r2SCAN+rVV10 gives a wurtzite Al0.67Sc0.33N(0001) film sandwiched between Ti-terminated TiN(111) electrodes under short-circuit conditions (8 cation planes thick, ordered alloy with zigzag chains of the rarer cation, rock-salt TiN strained to fit the film, single domain, with 1/3 O added for each outermost cation at its top interface, polarized toward the top interface, at the interface that the polarization points away from) (remark: not checked against measurements; the electrode is strained by up to 5.6%) an areal density of Sc(film)–Ti(electrode) contacts of 14.5 per nm², a minimum d(Sc–Ti) across the interface (film Sc, electrode Ti) of 2.69 angstrom and an average Sc–Ti contact length (Sc in the film, Ti in the electrode) of 3.18 angstrom.